First-principles data

| crystal | case | method | remark | result |
|---|---|---|---|---|
| α-cristobalite SiO2(101) with 4.9 single silanols per nm² | reaction OH* + EtSH → SEt* + H2O (surface group's replacement), 1.63 nm² cell | r2SCAN+rVV10 | not checked against measurements | E$_{ads}$ before reaction (negative = bound) -0.64 eV; reaction energy with both reactants and products at infinite separation 0.42 eV; ΔE$_{rxn}$ from the separated reactants to the separated products, at the most favourable site found 0.35 eV; energy of the adsorbed products relative to the separated reactants, before desorption -0.14 eV; energy needed to release the adsorbed product into the gas phase 0.56 eV |
| H-covered GaN(000-1) | reaction GaCH3(g) + H* → GaH(CH3)* (insertion in a surface bond) at a surface N atom, H on three top atoms in four, 1.05 nm² cell | ωB97M-V//r2SCAN+rVV10 | not checked against measurements | E$_{ads}$ before reaction (negative = bound) -1.24 eV; reaction energy from separated reactants to product -1.37 eV |